Simulation summary

* the gas-phase dissociative ionization e⁻ + TiMeCl → TiMe + Cl⁺ + 2 e⁻: r²SCAN-D4//ωB97X-D3(BJ) (remark: not checked against measurements) 0 K thermochemical limit for the reaction 17.97 eV
* amorphous InGaZnO4, O atom (bonded to 3 In; to 3 In and 1 Ga without the defect; 2.53 Å from the defect) at an O vacancy (charge +2; the missing O was bonded to 2 In and 2 Zn; nearest metals Zn at 2.1 Å, In at 2.3 Å, In at 2.4 Å, Zn at 2.6 Å and Ga at 3.2 Å): r²SCAN (remark: not checked against measurements; a learned potential made the glass; without the cell's charged background, about 0.2 eV higher per unit of positive charge; with the core hole its sign may differ) initial-state contribution to the O 1s binding energy shift from the average over O atoms in the defect-free film 0.85 eV, change in the atom's initial-state O 1s binding energy on introducing the defect 0.62 eV
* otherwise H-covered silicon(001)-2×1, strained by −3.0% in-plane, reaction Cl* + H* → HCl(g) (recombinative desorption) at neighbouring atoms of two dimers in one row (Si-Cl and Si-H), 2.22 nm² simulation cell: RPBE//r²SCAN+rVV10 (remark: r2SCAN+rVV10 missed its lab check on barriers; a state with two lone dangling bonds may have a lower, spin-polarized form; the saddle may be that of another motion) energy barrier 2.80 eV, activation energy of the reverse reaction starting from the adsorbed products 0.00 eV, ΔE‡_overall, largest rise from any state to a subsequent one, desorption step included 2.80 eV
* gas-phase reaction FeBr2 → FeBr + Br: CCSD(T)//PBE0-D3(BJ) (remark: a ground state's spin is unsure; a large T1 diagnostic) bond dissociation enthalpy (BDE) at 298 K 431.7 kJ mol⁻¹
* Sn5 cluster adsorbed on monolayer WSe2, putative global minimum, unreacted with the surface: GGA-PBEsol (remark: the same calculation in r2SCAN+rVV10 missed its lab check; the program warned about an electronic state; a cluster changed between flat and heaped in this method) Eb/n relative to isolated gas-phase atoms (positive = bound) 2.81 eV
* gaseous GeF4, name: germanium tetrafluoride: binary-encounter-Bethe (BEB) theory on Hartree-Fock orbitals with an ωB97M-V threshold (remark: not checked against measurements; its ionization threshold is unsure) electron-impact total ionization cross section (TICS) at 500 eV 3.85 Å², electron-impact total ionization cross section (TICS) at 1000 eV 2.47 Å²
* the gas-phase reaction Sn(dmamp)2 + H2O → Sn(OH)(dmamp) + Hdmamp, dmamp: 1-dimethylamino-2-methyl-2-propoxo: transition-state theory on ωB97M(2)//PBE0-D3(BJ) (remark: not checked against measurements; the barrier from the reactants' complex may be much higher) log10(k_obs/s⁻¹) under pseudo-first-order conditions, 100 Pa co-reactant, 200 °C -2.8, log10(k_obs/s⁻¹) under pseudo-first-order conditions, 100 Pa co-reactant, 300 °C -1.9, log10(k_obs/s⁻¹) under pseudo-first-order conditions, 100 Pa co-reactant, 400 °C -1.3
* glassy phosphosilicate network of composition Si32P4O74 with 0.125 P atoms per Si, reaction P-O + NH3 → P-NH2 + H-O of one molecule with one P-O bond, at a representative 1.56 Å P–O bond, attacked P coordinated by 4 O, leaving O by 1 P and 1 Si, P–O–Si angle 143°: rev-vdW-DF2 on r²SCAN+rVV10 geometries (remark: barely checked against measurements; the glass is a bond-switching model; probably about 0.2 eV too low, to judge by coupled cluster on molecules; the highest of 2 saddles; the H passes by way of another atom; a higher saddle may lie on the way) energy of the activated complex relative to the free gas and the bare glass 1.41 eV
* gaseous LaF3, name: lanthanum trifluoride: ωB97X-D3(BJ) zero-point energy EZP 0.115 eV
* Ca and Ti co-doped wurtzite GaN (25% and 25% of cation sites, respectively), 0 GPa, Ga24Ca12Ti12N48 quasirandom supercell, single configuration: DFT-LDA (remark: not checked against measurements) stiffened longitudinal acoustic velocity along c 6.68 km s⁻¹
* L12 zirconium trialuminide (space group Pm-3m, No. 221): PBEsol + Boltzmann transport with electron-phonon scattering (remark: the same calculation in r2SCAN missed its lab check on Hall coefficients for a constant mean free path) low-field ordinary Hall constant at 295 K (positive if hole-like) -1.26 ×10⁻¹⁰ m³/C, phonon-limited Hall mobility μH at 295 K 14 cm² V⁻¹ s⁻¹
* perovskite SrTiO3 with 1 Sr replaced by La and 1 Ti by Al in a supercell of 4 formula units, lowest arrangement found, (001) film clamped to the lattice of SrMoO3, space group P1, pseudocubic axes a ≤ b, single domain at 0 K and fixed strain: DFT-LDA (remark: the same calculation in r2SCAN+rVV10 missed its lab check; for one orientation of the dopants; the cell is polar, so this may be a frozen ferroelectric's response; r2SCAN+rVV10 missed a lab check of how strain shifts anatase's soft mode; omits the quantum motion that keeps real SrTiO3 non-polar) induced OOP polarization at 1 MV/cm (dielectrically softer sense) 4.06 μC/cm2, volumetric energy storage density (ESD) at 1 MV/cm across the film thickness in the softer bias polarity 2.03 J/cm³